Formula, Case, Method, Backward pull on the GeH unit 205.89 fs into the trajectory [eV/Å], Backward pull on the GeH unit 269.44 fs into the trajectory [eV/Å], Backward pull on the GeH unit 344.25 fs into the trajectory [eV/Å]
"Si0.5Ge0.5(100)-(2×1), with one H on each dimer atom", "recoil ejection of GeH from the surface, kick 50° from the outward normal at a random open azimuth to the group GeH as a whole, which has 2 Ge-Ge and 1 Ge-Si bonds to the surface and whose Ge lies 1.45 Å below the highest atom, 1.22 nm² cell at 0 K, one trajectory after a recoil of 9.039 eV", r²SCAN molecular dynamics, 0.54, 0.03, -0.14